Computed values

1. monoclinic C4H8MoNO3S2 in P2_1, monoclinic: r2SCAN+rVV10 N 2p orbital occupancy per atom 3.9, occupied N 2p band center relative to the valence band maximum -6.03 eV, H 1s orbital occupancy per atom 0.6, occupied H 1s band center relative to the valence band maximum -5.84 eV, Mo 4d orbital occupancy per atom 4.4, occupied Mo 4d band center relative to the valence band maximum -3.11 eV
2. tetragonal Rb2VBr2Cl4 in I4/mmm, tetragonal: r2SCAN+U+rVV10 volume per atom 27.8 A^3/atom
3. orthorhombic intermetallic PdInSn in Fmmm, orthorhombic: r²SCAN formation energy per atom -0.37 eV atom⁻¹
4. triclinic C15H15NO5 in P-1, triclinic: r2SCAN+rVV10 electron m* at 21° relative to [101] 5.9 mₑ, CB effective mass me* at 27° from the a* direction 12 mₑ, electron effective mass at 21° from the b axis 31 mₑ
5. rhombohedral K2Sn(OH)6 in R-3, rhombohedral: r²SCAN energy above hull (E_hull) 0.0 meV per atom, energy of cohesion 3.85 eV atom⁻¹, crystallographic density Dx 3.18 g cm⁻³, ΔEf with SOC -1.450 eV atom⁻¹; vs experiment: density 3.197 g/cm³ (298 K)
6. orthorhombic intermetallic InGa5 in Immm, orthorhombic: r²SCAN L* value 93, color coordinate a* 0.00, yellowness (b*) -1, CIELAB chroma C* 1
7. RhPd3B2 in C2/m: r²SCAN electronic density of states at the Fermi level N(EF) 0.28 per eV per atom
8. hexagonal Mn3SbTe3 in P6_3/m, hexagonal: r2SCAN+rVV10 Fermi-level DOS projected onto Mn 3d orbitals (per eV per Mn atom) 0.25, Fermi-level DOS projected onto Sb 5s orbitals (per eV per Sb atom) 0.005, Fermi-level DOS projected onto Sb 5p orbitals (per eV per Sb atom) 0.76, Fermi-level DOS projected onto Te 5s orbitals (per eV per Te atom) 0.013, Fermi-level DOS projected onto Te 5p orbitals (per eV per Te atom) 0.20
9. tetragonal intermetallic MgPt5Bi in P4/mmm, tetragonal: r²SCAN absolute value of the nuclear quadrupole coupling constant of bismuth 105 MHz, highest nuclear quadrupole resonance frequency of bismuth 17.5 MHz
10. Hf2TiNi4As4 in Pm: r²SCAN titanium electric field gradient (Vzz) -2.16 ×10²¹ V/m², EFG asymmetry parameter η at the Ti site 0.41, absolute value of the nuclear quadrupole coupling constant of titanium 12.9 MHz, highest nuclear quadrupole resonance frequency of titanium 2.71 MHz
11. tetragonal K2SeI2Br4 in I4/m, tetragonal: r2SCAN+rVV10 energy offset between the first and second valence bands 0.00 eV
12. Y3Si2O6Cl5 in C2/m: r²SCAN bulk modulus under hydrostatic loading 58.0 GPa